- pristine Co(0001), surface Co atom (bonded to 9 Co, and to C of the adsorbate; 0.2 Å above the adsorbate-free surface's top heavy atom; one of 3 alike) beside intact adsorbed tricarbonyl(1,3-cyclohexadiene)ruthenium, coverage 1.19 per nm²: PBEsol ΔSCF on r²SCAN+rVV10 geometries (remark: its lab check passed, but had no case like this; about the mean of a spin-split line) Co 2p3/2 relative binding energy (substrate line set to zero) -0.09 eV